Relaxed structures from a DFT study of the etch step (*N)(*O)2SiF + HF(g) + H2O(g) → (*N)(*O)SiF2 + *OH + H2O(g) (HF breaking the Si-O back bond, with H2O as the proton's relay) on amorphous Si2N2O with 1.7 NH2, 3.4 OH and 3.4 NH per nm²

They can include metastable forms, forms that only their symmetry keeps from distorting, and reference structures, such as a clean host or a free molecule. Many lattices were held, and may come from another functional. Learned potentials proposed many of the starting structures, and made any amorphous part.

A slab (2 F, 25 H, 37 N, 19 O and 35 Si atoms), relaxed in r2SCAN+rVV10 with the first 43 atoms held:
118
Lattice="10.922 0 0 0.0679 10.7905 0 0 0 25" pbc="T T F"
H 0.708 9.594 6
H 10.115 7.177 6.79
N 0.896 10.101 6.853
H 7.609 5.787 6.981
H 4.85 7.588 7.139
H 3.106 3.447 7.18
H 0.412 4.178 7.151
H 6.426 8.573 7.28
H 3.903 5.499 7.486
H 7.761 3.693 7.649
O 9.733 1.228 7.785
H 4.053 0.94 7.923
N 7.094 8.241 7.956
Si 10.594 10.637 7.956
N 2.712 3.195 8.079
Si 4.576 6.609 8.206
Si 7.427 6.565 8.23
Si 10.137 7.73 8.165
N 9.49 9.339 8.226
N 7.232 0.273 8.261
Si 1.631 9.395 8.302
H 3.095 9.39 8.338
N 7.762 3.069 8.437
Si 1.142 3.917 8.402
H 6.286 0.528 8.525
Si 8.35 1.501 8.583
N 0.922 7.84 8.628
Si 3.59 1.934 8.909
Si 7.85 9.495 8.861
N 6.018 6.035 9.082
N 8.939 6.819 9.06
N 0.775 10.541 9.269
N 3.588 7.161 9.469
O 0.424 2.97 9.571
N 1.164 5.246 9.554
Si 1.85 6.815 9.665
O 4.874 2.335 9.835
O 2.588 1.441 10.069
Si 8.107 3.356 10.133
N 8.503 1.684 10.305
N 9.365 4.446 10.44
Si 9.002 6.091 10.548
Si 0.161 4.258 10.594
Si 1.459 0.438 10.608
N 7.652 9.657 10.611
Si 6.161 5.467 10.727
N 6.687 3.83 10.957
Si 3.833 7.179 11.19
Si 7.762 0.539 11.257
Si 5.557 2.574 11.295
O 10.334 6.615 11.287
N 2.102 7.259 11.347
O 2.451 10.035 11.273
N 7.522 6.315 11.383
O 4.798 5.896 11.5
N 0.436 1.04 11.89
N 6.261 1.111 11.971
Si 1.809 8.781 12.074
N 0.136 9.11 12.093
O 4.387 8.371 12.152
O 4.585 3.389 12.293
N 0.431 4.015 12.318
Si 7.961 9.204 12.316
N 8.797 10.725 12.535
Si 10.425 7.637 12.557
Si 10.465 10.619 12.685
Si 0.85 2.416 12.865
Si 8.001 6.403 13.023
N 8.824 7.909 12.985
N 2.466 2.224 13.33
N 6.638 9.323 13.415
Si 5.931 0.172 13.456
Si 3.681 3.383 13.616
N 8.986 5.14 13.73
Si 10.749 5.068 13.699
N 0.371 6.73 13.691
N 2.308 8.678 13.723
Si 3.984 8.965 13.678
N 4.324 10.671 13.775
O 3.158 4.809 14.151
O 10.916 2.156 14.262
N 6.864 6.43 14.281
O 10.707 10.497 14.324
Si 3.269 1.132 14.422
O 6.652 1.004 14.685
Si 6.437 8.085 14.702
N 4.42 2.414 14.838
Si 1.369 7.667 14.775
O 6.908 3.681 14.966
Si 7.742 5.08 14.988
N 4.776 8.183 14.962
Si 0.358 0.898 15.24
N 0.567 4.57 15.163
Si 6.034 2.361 15.33
H 4.262 7.423 15.407
H 10.881 9.199 15.394
N 2.034 0.675 15.513
H 0.331 3.65 15.503
Si 2.203 5.006 15.504
N 2.326 6.681 15.784
O 0.452 8.493 15.846
H 8.196 8.852 15.836
O 7.328 8.482 16.024
H 2.247 0.022 16.259
N 8.355 5.398 16.576
H 9.585 0.92 16.69
O 10.544 0.996 16.676
H 9.346 5.175 16.66
O 2.632 4.108 16.771
H 8.256 6.391 16.795
H 2.221 6.935 16.761
F 6.174 2.178 16.911
H 3.555 4.272 17.04
F 5.061 5.175 17.01
H 5.718 4.874 17.73
H 7.477 4.699 17.911
H 6.702 3.478 18.508
O 6.75 4.441 18.553

A slab (2 F, 25 H, 37 N, 19 O and 35 Si atoms), relaxed in r2SCAN+rVV10 with the first 43 atoms held:
118
Lattice="10.922 0 0 0.0679 10.7905 0 0 0 25" pbc="T T F"
H 0.708 9.594 6
H 10.115 7.177 6.79
N 0.896 10.101 6.853
H 7.609 5.787 6.981
H 4.85 7.588 7.139
H 3.106 3.447 7.18
H 0.412 4.178 7.151
H 6.426 8.573 7.28
H 3.903 5.499 7.486
H 7.761 3.693 7.649
O 9.733 1.228 7.785
H 4.053 0.94 7.923
N 7.094 8.241 7.956
Si 10.594 10.637 7.956
N 2.712 3.195 8.079
Si 4.576 6.609 8.206
Si 7.427 6.565 8.23
Si 10.137 7.73 8.165
N 9.49 9.339 8.226
N 7.232 0.273 8.261
Si 1.631 9.395 8.302
H 3.095 9.39 8.338
N 7.762 3.069 8.437
Si 1.142 3.917 8.402
H 6.286 0.528 8.525
Si 8.35 1.501 8.583
N 0.922 7.84 8.628
Si 3.59 1.934 8.909
Si 7.85 9.495 8.861
N 6.018 6.035 9.082
N 8.939 6.819 9.06
N 0.775 10.541 9.269
N 3.588 7.161 9.469
O 0.424 2.97 9.571
N 1.164 5.246 9.554
Si 1.85 6.815 9.665
O 4.874 2.335 9.835
O 2.588 1.441 10.069
Si 8.107 3.356 10.133
N 8.503 1.684 10.305
N 9.365 4.446 10.44
Si 9.002 6.091 10.548
Si 0.161 4.258 10.594
Si 1.457 0.442 10.605
N 7.642 9.661 10.619
Si 6.16 5.461 10.725
N 6.687 3.829 10.955
Si 3.84 7.175 11.183
Si 7.748 0.546 11.256
Si 5.56 2.571 11.297
O 10.335 6.601 11.3
N 2.108 7.256 11.347
O 2.448 10.039 11.27
N 7.521 6.307 11.38
O 4.796 5.888 11.494
N 0.415 1.04 11.88
N 6.272 1.129 11.985
O 4.421 8.371 12.12
Si 1.807 8.78 12.062
N 0.132 9.104 12.055
O 4.57 3.398 12.268
N 0.417 4.016 12.328
Si 7.939 9.226 12.345
N 8.789 10.74 12.535
Si 10.409 7.648 12.552
Si 10.449 10.604 12.647
Si 0.828 2.412 12.859
Si 7.989 6.408 13.02
N 8.808 7.916 12.972
N 2.444 2.217 13.279
Si 5.959 0.252 13.53
N 6.657 9.371 13.487
Si 3.652 3.382 13.577
Si 4.025 8.98 13.635
Si 10.767 5.1 13.696
N 9.019 5.19 13.745
N 0.371 6.769 13.704
N 2.336 8.689 13.703
N 4.34 10.678 13.719
O 3.147 4.824 14.099
Si 3.29 1.124 14.343
O 0.027 2.114 14.309
N 6.847 6.396 14.273
O 10.707 10.435 14.284
O 6.549 1.16 14.737
Si 6.456 8.08 14.731
N 4.355 2.414 14.795
Si 1.404 7.687 14.761
N 4.782 8.199 14.938
O 7.211 3.551 15.05
Si 7.801 5.092 15.007
Si 0.439 0.783 15.155
N 0.586 4.587 15.159
H 0.374 3.642 15.444
H 4.245 7.452 15.376
N 2.095 0.575 15.451
Si 5.898 2.554 15.528
Si 2.233 5.011 15.471
H 10.726 9.007 15.555
N 2.363 6.684 15.767
O 0.551 8.505 15.906
H 8.37 2.745 16.017
O 7.375 8.404 16.039
H 2.381 10.511 15.954
H 7.808 7.612 16.403
F 5.349 3.919 16.45
N 8.409 5.547 16.543
O 10.605 0.833 16.639
H 9.417 5.634 16.622
O 2.693 4.112 16.731
H 2.217 6.919 16.744
H 9.399 1.606 16.752
H 3.656 3.94 16.772
O 8.614 2.274 16.874
F 6.196 1.826 17.001
H 7.745 1.831 17.115
H 0.288 0.952 17.38
H 8.015 5.136 17.378

A slab (2 F, 25 H, 37 N, 19 O and 35 Si atoms), relaxed in r2SCAN+rVV10 with the first 43 atoms held:
118
Lattice="10.922 0 0 0.0679 10.7905 0 0 0 25" pbc="T T F"
H 0.708 9.594 6
H 10.115 7.177 6.79
N 0.896 10.101 6.853
H 7.609 5.787 6.981
H 4.85 7.588 7.139
H 3.106 3.447 7.18
H 0.412 4.178 7.151
H 6.426 8.573 7.28
H 3.903 5.499 7.486
H 7.761 3.693 7.649
O 9.733 1.228 7.785
H 4.053 0.94 7.923
N 7.094 8.241 7.956
Si 10.594 10.637 7.956
N 2.712 3.195 8.079
Si 4.576 6.609 8.206
Si 7.427 6.565 8.23
Si 10.137 7.73 8.165
N 9.49 9.339 8.226
N 7.232 0.273 8.261
Si 1.631 9.395 8.302
H 3.095 9.39 8.338
N 7.762 3.069 8.437
Si 1.142 3.917 8.402
H 6.286 0.528 8.525
Si 8.35 1.501 8.583
N 0.922 7.84 8.628
Si 3.59 1.934 8.909
Si 7.85 9.495 8.861
N 6.018 6.035 9.082
N 8.939 6.819 9.06
N 0.775 10.541 9.269
N 3.588 7.161 9.469
O 0.424 2.97 9.571
N 1.164 5.246 9.554
Si 1.85 6.815 9.665
O 4.874 2.335 9.835
O 2.588 1.441 10.069
Si 8.107 3.356 10.133
N 8.503 1.684 10.305
N 9.365 4.446 10.44
Si 9.002 6.091 10.548
Si 0.161 4.258 10.594
Si 1.463 0.435 10.607
N 7.645 9.651 10.598
Si 6.159 5.451 10.727
N 6.681 3.818 10.947
Si 7.768 0.526 11.235
Si 3.835 7.146 11.181
Si 5.574 2.553 11.304
O 10.353 6.598 11.274
N 2.107 7.248 11.346
O 2.466 10.028 11.252
N 7.517 6.288 11.404
O 4.774 5.838 11.487
N 0.444 1.031 11.899
N 6.281 1.096 11.952
O 4.421 8.338 12.113
Si 1.822 8.779 12.056
N 0.155 9.11 12.068
N 0.432 4.018 12.316
Si 7.962 9.206 12.304
O 4.698 3.284 12.447
Si 10.441 7.638 12.532
N 8.799 10.725 12.506
Si 10.455 10.602 12.664
Si 0.839 2.419 12.869
N 8.842 7.918 12.924
Si 8.007 6.412 13.045
N 2.457 2.229 13.32
Si 5.917 0.174 13.41
N 6.635 9.346 13.389
Si 4.024 8.955 13.622
Si 3.733 3.296 13.719
Si 10.806 5.096 13.69
N 0.419 6.757 13.675
N 2.343 8.681 13.7
N 4.292 10.673 13.666
N 9.069 5.243 13.79
O 3.292 4.758 14.223
O 10.905 2.135 14.271
O 10.618 10.451 14.312
Si 3.156 1.037 14.361
N 7.002 6.572 14.396
O 6.534 0.948 14.739
Si 1.421 7.67 14.751
Si 6.489 8.199 14.756
N 4.804 8.226 14.927
N 4.233 2.279 15.039
N 0.669 4.566 15.117
Si 0.288 0.837 15.201
Si 8.131 5.542 15.269
N 1.949 0.52 15.439
H 4.297 7.492 15.413
H 10.802 9.094 15.425
H 0.353 3.701 15.526
Si 2.282 5.006 15.515
Si 5.5 1.507 15.839
N 2.373 6.685 15.779
O 7.379 4.263 15.875
O 0.503 8.48 15.851
H 2.217 10.476 15.982
O 7.312 8.719 16.055
H 9.826 6.882 16.278
H 7.901 8.038 16.441
N 8.966 6.392 16.506
F 4.821 0.294 16.62
O 10.465 0.987 16.649
H 3.331 3.42 16.601
H 7.872 3.744 16.552
O 2.752 4.167 16.821
H 2.281 6.955 16.753
F 6.19 2.284 17.022
H 9.299 2.25 17.309
H 0.121 0.867 17.408
H 9.077 5.906 17.387
O 8.814 2.966 17.759
H 8.083 2.521 18.203

A slab (2 F, 25 H, 37 N, 19 O and 35 Si atoms), relaxed in r2SCAN+rVV10 with the first 43 atoms held:
118
Lattice="10.922 0 0 0.0679 10.7905 0 0 0 25" pbc="T T F"
H 0.708 9.594 6
H 10.115 7.177 6.79
N 0.896 10.101 6.853
H 7.609 5.787 6.981
H 4.85 7.588 7.139
H 3.106 3.447 7.18
H 0.412 4.178 7.151
H 6.426 8.573 7.28
H 3.903 5.499 7.486
H 7.761 3.693 7.649
O 9.733 1.228 7.785
H 4.053 0.94 7.923
N 7.094 8.241 7.956
Si 10.594 10.637 7.956
N 2.712 3.195 8.079
Si 4.576 6.609 8.206
Si 7.427 6.565 8.23
Si 10.137 7.73 8.165
N 9.49 9.339 8.226
N 7.232 0.273 8.261
Si 1.631 9.395 8.302
H 3.095 9.39 8.338
N 7.762 3.069 8.437
Si 1.142 3.917 8.402
H 6.286 0.528 8.525
Si 8.35 1.501 8.583
N 0.922 7.84 8.628
Si 3.59 1.934 8.909
Si 7.85 9.495 8.861
N 6.018 6.035 9.082
N 8.939 6.819 9.06
N 0.775 10.541 9.269
N 3.588 7.161 9.469
O 0.424 2.97 9.571
N 1.164 5.246 9.554
Si 1.85 6.815 9.665
O 4.874 2.335 9.835
O 2.588 1.441 10.069
Si 8.107 3.356 10.133
N 8.503 1.684 10.305
N 9.365 4.446 10.44
Si 9.002 6.091 10.548
Si 0.161 4.258 10.594
Si 1.456 0.441 10.611
N 7.656 9.656 10.614
Si 6.159 5.461 10.724
N 6.686 3.826 10.954
Si 3.831 7.169 11.19
Si 7.771 0.536 11.255
Si 5.565 2.565 11.29
O 10.33 6.613 11.294
N 2.102 7.256 11.347
O 2.447 10.027 11.267
N 7.519 6.307 11.38
O 4.789 5.878 11.492
N 0.43 1.04 11.886
N 6.265 1.103 11.953
Si 1.791 8.779 12.066
N 0.123 9.109 12.083
O 4.408 8.347 12.162
O 4.613 3.358 12.32
N 0.415 4.018 12.324
Si 7.965 9.217 12.326
N 8.798 10.733 12.54
Si 10.415 7.64 12.562
Si 10.468 10.621 12.7
Si 0.827 2.413 12.878
Si 7.987 6.412 13.02
N 8.812 7.911 12.979
N 2.451 2.223 13.319
Si 5.916 0.194 13.439
N 6.635 9.347 13.427
Si 3.664 3.373 13.604
Si 3.97 9.001 13.642
Si 10.747 5.07 13.712
N 0.364 6.738 13.698
N 2.306 8.679 13.714
N 4.304 10.699 13.733
N 8.973 5.169 13.767
O 3.167 4.821 14.108
O 10.89 2.152 14.262
N 6.823 6.447 14.254
O 10.728 10.48 14.321
Si 3.23 1.129 14.437
O 6.606 1.051 14.664
Si 6.451 8.098 14.681
Si 1.366 7.677 14.779
N 4.35 2.434 14.897
O 6.774 3.751 14.953
Si 7.709 5.085 14.991
N 4.77 8.274 14.993
N 0.601 4.578 15.16
Si 0.306 0.896 15.275
Si 5.986 2.385 15.34
H 4.248 7.477 15.374
N 2.001 0.709 15.527
Si 2.24 5.02 15.476
H 10.811 9.139 15.492
H 0.32 3.697 15.566
N 2.359 6.691 15.773
O 0.468 8.467 15.883
O 7.363 8.472 15.994
H 4.606 9.465 16.14
H 2.258 0.137 16.327
H 7.747 7.701 16.442
H 3.281 3.376 16.551
N 8.275 5.411 16.56
O 10.506 1.003 16.685
O 2.8 4.192 16.75
H 9.269 5.577 16.667
F 4.462 10.23 16.726
H 2.243 6.941 16.751
H 7.894 10.06 16.784
H 9.589 0.651 16.871
F 6.173 2.233 16.915
O 8.158 0.03 17.294
H 7.918 4.887 17.347
H 7.415 0.641 17.35

A slab (2 F, 25 H, 37 N, 19 O and 35 Si atoms), relaxed in r2SCAN+rVV10 with the first 43 atoms held:
118
Lattice="10.922 0 0 0.0679 10.7905 0 0 0 25" pbc="T T F"
H 0.708 9.594 6
H 10.115 7.177 6.79
N 0.896 10.101 6.853
H 7.609 5.787 6.981
H 4.85 7.588 7.139
H 3.106 3.447 7.18
H 0.412 4.178 7.151
H 6.426 8.573 7.28
H 3.903 5.499 7.486
H 7.761 3.693 7.649
O 9.733 1.228 7.785
H 4.053 0.94 7.923
N 7.094 8.241 7.956
Si 10.594 10.637 7.956
N 2.712 3.195 8.079
Si 4.576 6.609 8.206
Si 7.427 6.565 8.23
Si 10.137 7.73 8.165
N 9.49 9.339 8.226
N 7.232 0.273 8.261
Si 1.631 9.395 8.302
H 3.095 9.39 8.338
N 7.762 3.069 8.437
Si 1.142 3.917 8.402
H 6.286 0.528 8.525
Si 8.35 1.501 8.583
N 0.922 7.84 8.628
Si 3.59 1.934 8.909
Si 7.85 9.495 8.861
N 6.018 6.035 9.082
N 8.939 6.819 9.06
N 0.775 10.541 9.269
N 3.588 7.161 9.469
O 0.424 2.97 9.571
N 1.164 5.246 9.554
Si 1.85 6.815 9.665
O 4.874 2.335 9.835
O 2.588 1.441 10.069
Si 8.107 3.356 10.133
N 8.503 1.684 10.305
N 9.365 4.446 10.44
Si 9.002 6.091 10.548
Si 0.161 4.258 10.594
Si 1.456 0.441 10.608
N 7.654 9.658 10.61
Si 6.164 5.467 10.731
N 6.688 3.83 10.954
Si 3.834 7.174 11.188
Si 7.769 0.537 11.252
Si 5.568 2.568 11.285
O 10.337 6.599 11.294
N 2.103 7.253 11.347
O 2.452 10.036 11.269
N 7.525 6.307 11.398
O 4.796 5.887 11.498
N 0.422 1.038 11.882
N 6.269 1.112 11.959
O 4.394 8.369 12.14
Si 1.806 8.78 12.063
N 0.134 9.103 12.053
O 4.593 3.366 12.289
N 0.404 4.013 12.329
Si 7.961 9.214 12.321
Si 10.427 7.64 12.548
N 8.799 10.731 12.534
Si 10.466 10.604 12.671
Si 0.813 2.409 12.875
Si 8.001 6.428 13.043
N 8.829 7.921 12.971
N 2.441 2.226 13.298
Si 5.922 0.183 13.435
N 6.634 9.344 13.412
Si 3.654 3.38 13.575
Si 10.747 5.077 13.718
N 0.365 6.743 13.701
N 2.309 8.679 13.714
Si 3.985 8.979 13.655
N 4.312 10.689 13.725
N 8.982 5.169 13.787
O 3.169 4.827 14.087
O 10.912 2.119 14.288
N 6.87 6.475 14.305
O 10.734 10.438 14.292
Si 3.243 1.125 14.38
O 6.591 1.03 14.683
Si 6.452 8.127 14.723
O 6.756 3.737 14.826
Si 1.378 7.673 14.776
N 4.343 2.432 14.855
Si 7.694 5.065 14.979
N 4.778 8.234 14.956
Si 0.356 0.824 15.231
N 0.614 4.565 15.15
Si 5.978 2.396 15.299
H 4.25 7.493 15.416
N 2.043 0.659 15.491
H 0.352 3.662 15.515
Si 2.251 5.014 15.461
H 10.743 9.038 15.547
N 2.362 6.68 15.774
O 0.507 8.463 15.911
O 7.394 8.479 16.005
H 2.335 10.767 16.209
H 7.402 9.383 16.349
H 3.362 3.387 16.47
N 8.202 5.097 16.617
O 10.582 0.847 16.681
O 2.822 4.155 16.712
H 9.679 0.479 16.78
H 8.886 5.816 16.835
H 2.214 6.915 16.752
F 6.106 2.353 16.88
F 8.07 0.358 17.289
H 7.441 5.181 17.285
H 8.601 3.405 17.415
H 8.178 1.313 17.571
H 9.721 2.4 17.807
O 8.783 2.598 17.951

A slab (2 F, 25 H, 37 N, 19 O and 35 Si atoms), relaxed in r2SCAN+rVV10 with the first 43 atoms held:
118
Lattice="10.922 0 0 0.0679 10.7905 0 0 0 25" pbc="T T F"
H 0.708 9.594 6
H 10.115 7.177 6.79
N 0.896 10.101 6.853
H 7.609 5.787 6.981
H 4.85 7.588 7.139
H 3.106 3.447 7.18
H 0.412 4.178 7.151
H 6.426 8.573 7.28
H 3.903 5.499 7.486
H 7.761 3.693 7.649
O 9.733 1.228 7.785
H 4.053 0.94 7.923
N 7.094 8.241 7.956
Si 10.594 10.637 7.956
N 2.712 3.195 8.079
Si 4.576 6.609 8.206
Si 7.427 6.565 8.23
Si 10.137 7.73 8.165
N 9.49 9.339 8.226
N 7.232 0.273 8.261
Si 1.631 9.395 8.302
H 3.095 9.39 8.338
N 7.762 3.069 8.437
Si 1.142 3.917 8.402
H 6.286 0.528 8.525
Si 8.35 1.501 8.583
N 0.922 7.84 8.628
Si 3.59 1.934 8.909
Si 7.85 9.495 8.861
N 6.018 6.035 9.082
N 8.939 6.819 9.06
N 0.775 10.541 9.269
N 3.588 7.161 9.469
O 0.424 2.97 9.571
N 1.164 5.246 9.554
Si 1.85 6.815 9.665
O 4.874 2.335 9.835
O 2.588 1.441 10.069
Si 8.107 3.356 10.133
N 8.503 1.684 10.305
N 9.365 4.446 10.44
Si 9.002 6.091 10.548
Si 0.161 4.258 10.594
Si 1.457 0.441 10.609
N 7.65 9.658 10.615
Si 6.158 5.464 10.726
N 6.685 3.827 10.957
Si 3.832 7.182 11.19
Si 7.764 0.538 11.256
Si 5.563 2.564 11.293
O 10.334 6.606 11.295
N 2.101 7.258 11.347
O 2.447 10.033 11.268
N 7.52 6.31 11.374
O 4.795 5.894 11.499
N 0.431 1.043 11.887
N 6.265 1.107 11.97
O 4.384 8.381 12.146
Si 1.798 8.782 12.067
N 0.126 9.11 12.068
O 4.594 3.361 12.307
N 0.425 4.016 12.323
Si 7.958 9.216 12.329
N 8.795 10.733 12.538
Si 10.418 7.645 12.552
Si 10.463 10.616 12.681
Si 0.835 2.412 12.878
Si 7.996 6.412 13.009
N 8.817 7.913 12.973
N 2.45 2.224 13.348
N 6.636 9.336 13.437
Si 5.915 0.181 13.457
Si 3.665 3.377 13.605
Si 10.752 5.079 13.698
N 8.988 5.163 13.742
N 0.362 6.747 13.7
N 2.295 8.69 13.72
Si 3.968 8.995 13.664
N 4.303 10.699 13.748
O 3.165 4.824 14.111
N 6.84 6.424 14.241
O 10.89 2.144 14.268
O 10.72 10.467 14.306
Si 3.251 1.13 14.463
O 6.604 1.032 14.693
Si 6.418 8.063 14.677
Si 1.363 7.683 14.781
N 4.363 2.45 14.9
O 6.794 3.736 14.903
N 4.762 8.205 14.937
Si 7.724 5.07 14.96
Si 0.322 0.87 15.235
N 0.59 4.578 15.154
Si 6 2.389 15.338
H 4.217 7.488 15.414
N 1.997 0.698 15.536
H 0.338 3.661 15.492
Si 2.232 5.016 15.471
H 10.766 9.104 15.515
N 2.336 6.684 15.783
O 0.47 8.473 15.899
O 7.332 8.387 16.017
H 2.272 0.084 16.297
H 7.783 7.605 16.379
H 3.338 3.395 16.503
N 8.302 5.399 16.529
O 10.396 0.934 16.617
H 9.307 5.493 16.624
O 2.773 4.15 16.731
H 2.211 6.93 16.761
F 4.266 0.175 16.89
F 6.228 2.305 16.913
H 6.91 9.626 17.095
H 5.229 10.676 17.227
H 7.917 4.904 17.322
H 10.886 1.08 17.429
H 7.018 0.328 17.5
O 6.551 10.336 17.677

A slab (2 F, 23 H, 37 N, 18 O and 35 Si atoms), relaxed in r2SCAN+rVV10 with the first 43 atoms held:
115
Lattice="10.922 0 0 0.0679 10.7905 0 0 0 25" pbc="T T F"
H 0.708 9.594 6
H 10.115 7.177 6.79
N 0.896 10.101 6.853
H 7.609 5.787 6.981
H 4.85 7.588 7.139
H 3.106 3.447 7.18
H 0.412 4.178 7.151
H 6.426 8.573 7.28
H 3.903 5.499 7.486
H 7.761 3.693 7.649
O 9.733 1.228 7.785
H 4.053 0.94 7.923
N 7.094 8.241 7.956
Si 10.594 10.637 7.956
N 2.712 3.195 8.079
Si 4.576 6.609 8.206
Si 7.427 6.565 8.23
Si 10.137 7.73 8.165
N 9.49 9.339 8.226
N 7.232 0.273 8.261
Si 1.631 9.395 8.302
H 3.095 9.39 8.338
N 7.762 3.069 8.437
Si 1.142 3.917 8.402
H 6.286 0.528 8.525
Si 8.35 1.501 8.583
N 0.922 7.84 8.628
Si 3.59 1.934 8.909
Si 7.85 9.495 8.861
N 6.018 6.035 9.082
N 8.939 6.819 9.06
N 0.775 10.541 9.269
N 3.588 7.161 9.469
O 0.424 2.97 9.571
N 1.164 5.246 9.554
Si 1.85 6.815 9.665
O 4.874 2.335 9.835
O 2.588 1.441 10.069
Si 8.107 3.356 10.133
N 8.503 1.684 10.305
N 9.365 4.446 10.44
Si 9.002 6.091 10.548
Si 0.161 4.258 10.594
Si 1.465 0.434 10.606
N 7.648 9.651 10.596
Si 6.158 5.451 10.727
N 6.68 3.817 10.95
Si 7.769 0.526 11.236
Si 3.833 7.149 11.184
O 2.469 10.025 11.248
Si 5.571 2.553 11.303
O 10.352 6.592 11.276
N 2.106 7.246 11.346
N 7.518 6.285 11.408
O 4.776 5.843 11.489
N 0.449 1.033 11.892
N 6.274 1.091 11.944
N 0.153 9.106 12.047
O 4.407 8.34 12.125
Si 1.821 8.778 12.053
N 0.429 4.015 12.317
Si 7.965 9.208 12.299
O 4.693 3.275 12.45
Si 10.444 7.637 12.528
N 8.802 10.726 12.506
Si 10.463 10.601 12.653
Si 0.836 2.415 12.875
N 8.845 7.919 12.922
Si 8.008 6.416 13.046
N 2.452 2.225 13.344
Si 5.898 0.169 13.396
N 6.625 9.347 13.368
Si 4.005 8.96 13.635
Si 3.735 3.289 13.73
Si 10.81 5.091 13.695
N 0.418 6.751 13.67
N 2.327 8.686 13.703
N 4.275 10.678 13.687
N 9.065 5.244 13.815
O 3.3 4.754 14.229
O 10.883 2.131 14.258
O 10.656 10.436 14.289
Si 3.138 1.042 14.405
N 7.001 6.591 14.395
O 6.539 0.934 14.718
Si 6.487 8.218 14.742
Si 1.409 7.671 14.754
N 4.805 8.236 14.933
N 4.247 2.279 15.055
N 0.679 4.561 15.119
Si 0.248 0.841 15.22
Si 8.125 5.571 15.276
H 4.309 7.494 15.419
H 10.81 9.102 15.419
N 1.917 0.588 15.498
H 0.377 3.685 15.517
Si 2.291 5.012 15.519
Si 5.525 1.502 15.832
N 2.373 6.691 15.775
O 0.469 8.451 15.849
O 7.263 4.35 15.878
O 7.335 8.76 16.021
H 2.205 10.698 16.218
H 9.851 6.857 16.314
H 7.931 8.083 16.402
H 7.617 3.694 16.482
N 8.965 6.401 16.514
H 9.469 0.653 16.636
O 10.394 0.923 16.636
H 3.297 3.412 16.64
F 4.849 0.317 16.651
H 2.299 6.968 16.748
O 2.769 4.2 16.837
F 6.329 2.255 16.963
H 8.966 6.025 17.452

A slab (2 F, 23 H, 37 N, 18 O and 35 Si atoms), relaxed in r2SCAN+rVV10 with the first 43 atoms held:
115
Lattice="10.922 0 0 0.0679 10.7905 0 0 0 25" pbc="T T F"
H 0.708 9.594 6
H 10.115 7.177 6.79
N 0.896 10.101 6.853
H 7.609 5.787 6.981
H 4.85 7.588 7.139
H 3.106 3.447 7.18
H 0.412 4.178 7.151
H 6.426 8.573 7.28
H 3.903 5.499 7.486
H 7.761 3.693 7.649
O 9.733 1.228 7.785
H 4.053 0.94 7.923
N 7.094 8.241 7.956
Si 10.594 10.637 7.956
N 2.712 3.195 8.079
Si 4.576 6.609 8.206
Si 7.427 6.565 8.23
Si 10.137 7.73 8.165
N 9.49 9.339 8.226
N 7.232 0.273 8.261
Si 1.631 9.395 8.302
H 3.095 9.39 8.338
N 7.762 3.069 8.437
Si 1.142 3.917 8.402
H 6.286 0.528 8.525
Si 8.35 1.501 8.583
N 0.922 7.84 8.628
Si 3.59 1.934 8.909
Si 7.85 9.495 8.861
N 6.018 6.035 9.082
N 8.939 6.819 9.06
N 0.775 10.541 9.269
N 3.588 7.161 9.469
O 0.424 2.97 9.571
N 1.164 5.246 9.554
Si 1.85 6.815 9.665
O 4.874 2.335 9.835
O 2.588 1.441 10.069
Si 8.107 3.356 10.133
N 8.503 1.684 10.305
N 9.365 4.446 10.44
Si 9.002 6.091 10.548
Si 0.161 4.258 10.594
Si 1.464 0.433 10.607
N 7.649 9.648 10.596
Si 6.158 5.45 10.727
N 6.68 3.817 10.949
Si 7.77 0.524 11.233
Si 3.833 7.146 11.182
O 2.468 10.024 11.247
Si 5.573 2.55 11.303
O 10.352 6.597 11.277
N 2.105 7.246 11.346
N 7.517 6.284 11.407
O 4.774 5.839 11.488
N 0.45 1.032 11.898
N 6.275 1.087 11.939
O 4.412 8.339 12.117
Si 1.821 8.779 12.055
N 0.154 9.111 12.067
N 0.435 4.018 12.315
Si 7.965 9.206 12.301
O 4.703 3.275 12.456
Si 10.442 7.638 12.533
N 8.801 10.725 12.505
Si 10.46 10.606 12.67
Si 0.845 2.418 12.872
N 8.843 7.917 12.925
Si 8.007 6.414 13.046
N 2.461 2.229 13.341
Si 5.905 0.168 13.394
N 6.627 9.342 13.374
Si 4.014 8.956 13.627
Si 3.744 3.287 13.735
Si 10.812 5.092 13.691
N 0.418 6.754 13.675
N 2.335 8.682 13.702
N 4.282 10.673 13.678
N 9.069 5.242 13.808
O 3.308 4.752 14.238
O 10.897 2.14 14.258
O 10.63 10.455 14.312
Si 3.149 1.036 14.391
N 7.006 6.586 14.4
O 6.543 0.945 14.705
Si 1.415 7.671 14.753
Si 6.484 8.211 14.75
N 4.801 8.225 14.926
N 4.247 2.271 15.058
N 0.676 4.562 15.118
Si 0.258 0.855 15.221
Si 8.139 5.571 15.276
H 4.301 7.487 15.412
H 10.813 9.111 15.43
N 1.929 0.549 15.47
H 0.378 3.677 15.497
Si 2.288 5.006 15.519
Si 5.535 1.496 15.832
N 2.37 6.685 15.778
O 7.294 4.349 15.898
O 0.492 8.471 15.852
O 7.298 8.743 16.05
H 2.195 10.543 16.069
H 9.87 6.871 16.294
H 7.69 3.618 16.377
H 7.933 8.095 16.41
N 8.99 6.407 16.501
F 4.871 0.301 16.645
O 10.366 1 16.612
H 3.328 3.42 16.621
O 2.753 4.173 16.832
H 2.295 6.963 16.751
F 6.314 2.27 16.962
H 10.867 1.072 17.426
H 8.997 6.032 17.438
